Simulation summary

We ran r2SCAN on Y2FeCo2 [Immm] and found that its ΔE_f is -0.08 eV per atom. We ran r2SCAN on Na2ZnGe3 [Cm] and found that its ΔE_f is -0.14 eV per atom. When TmPtGe2 [Immm] is calculated with r²SCAN, for the best-conducting or the mean polarisation (remark: above a zero of ε1 at 1.24 eV that is too damped to count), the lowest plasmon energy ħω_p (highest-conductivity or averaged polarization) is 16.95 eV. When ZnBe2Te3 [Cc] is calculated with r²SCAN+rVV10, the cell volume per atom is 24.2 A^3/atom.